{"compound": "bare Ru(0001) surface", "system": "reaction HfCl4 → HfCl3* + Cl* at a full inhibitor layer of 1,3-diisopropylimidazol-2-ylidene (bound by IiPr → C9H15N2* + ½ H2; 1.9 per nm²), 1.57 nm² surface unit cell", "method": "optB88-vdW//r2SCAN+rVV10", "remark": "not checked against measurements; the inhibitors move aside, over an unknown barrier", "reaction energy (from the separated reactants to the adsorbed products) [eV]": -0.56}
{"compound": "methylated amorphous SiO2 (a model of SiOCH), with 2.8 Si-CH3 and 1.4 OH per nm², carrying the product of O-H* + Mo(C6H6)2 → O-Mo(C6H6)(C6H6·H)*", "system": "reaction Mo(C6H6)(C6H6·H)* + H2 → MoH(C6H6)* + C6H6·H2, surface cell area 1.45 nm², p = 10 Pa", "method": "transition-state theory on r2SCAN+rVV10", "remark": "not checked against measurements; a lower path may exist; one patch of a glass that a learned potential made; the slab may have a lower form; with estimated vibrations", "log10 of the prefactor of the reaction from the adsorbed state in s⁻¹ (250 °C)": 10.0, "log10 of the rate constant of the reaction from the adsorbed state in s⁻¹ (250 °C)": 2.1}
{"compound": "a-HfO2 (6.7 OH/nm²)", "system": "HfCl4 adsorbed on a full inhibitor layer of 1,2-ethanedithiol (bound by ethanedithiol + OH* → C2H5S2* + H2O; 3.3 per nm²), less one molecule per cell,, 1.19 nm² surface unit cell", "method": "rev-vdW-DF2//r2SCAN+rVV10", "remark": "not checked against measurements; one patch of a glass that a learned potential made", "molecular adsorption energy (negative if bound) [eV]": -1.07}
{"compound": "bare W(110) surface", "system": "reaction Y(MeCp)3 → C18H20Y* + H* (by C-H scission; Y(MeCp)3 = tris(methylcyclopentadienyl)yttrium), surface cell area 1.13 nm², p = 10 Pa", "method": "transition-state theory on optB88-vdW//r2SCAN+rVV10", "remark": "r2SCAN+rVV10 missed its lab check on sticking probabilities; crowded by its periodic images; the adsorbed molecule has a nearly broken bond", "log10 of the net rate per site in s⁻¹, ignoring competing reactions (150 °C)": 4.2, "log10 of the net rate per site in s⁻¹, ignoring competing reactions (250 °C)": 4.1, "log10 of the net rate per site in s⁻¹, ignoring competing reactions (350 °C)": 4.1, "log10 of the net rate per site in s⁻¹, ignoring competing reactions (450 °C)": 4.0}
{"compound": "TiN(100) (clean surface)", "system": "reaction [C7H8N]* + Ru(EtCp)2 → EtCp* + [C7H8N]Ru(EtCp) (Ru(EtCp)2 = bis(ethylcyclopentadienyl)ruthenium) at a full inhibitor layer of p-toluidine (bound by toluidine → C7H8N* + ½ H2; 5.6 per nm²), surface cell area 1.78 nm², p = 10 Pa", "method": "transition-state theory on rev-vdW-DF2//r2SCAN+rVV10", "remark": "not checked against measurements; a surface atom is drawn up, over an unknown barrier; an inhibitor lifts off the surface, over an unknown barrier; from a constrained structure, not a true saddle; its electronic state is in doubt; with estimated vibrations", "log10 of the rate constant of the reaction from the adsorbed state in s⁻¹ (250 °C)": -69.1}
{"compound": "bare Cu(111) surface", "system": "reaction [C7H5O2]* + HfCl4 → Cl* + [C7H5O2]HfCl3* at a full inhibitor layer of benzoic acid (bound by PhCOOH → C7H5O2* + ½ H2; 5.4 per nm²), less one molecule per cell,, 1.48 nm² surface unit cell", "method": "rev-vdW-DF2//r2SCAN+rVV10", "remark": "not checked against measurements", "reaction energy (from the separated reactants to the adsorbed products) [eV]": -0.73}